| compound | case | functional | result |
|---|---|---|---|
| the product complex of the gas-phase ligand exchange Ru(acac)2(CO)2 + BH3 → RuH(acac)(CO)2 + BH2OC(CH3)(CHC(CH3)(O)) | singlet; acac: acetylacetonate | ωB97X-V | boron–oxygen distance for the bond that the reaction forms 1.50 angstrom; Mayer bond order of the B–O bond formed in the reaction 1.71 |
| second intermediate in the aqueous cleavage of the B-O bond of BF2-OSi(OH)3 (a cluster model of borosilicate glass) by H3PO4 with H3O⁺ | 3 further explicit waters, etchant at 1 mol/L, its parts already together, associative path; at this point: adduct | B3LYP-D4/C-PCM | B–O(leaving group) distance 1.554 angstrom |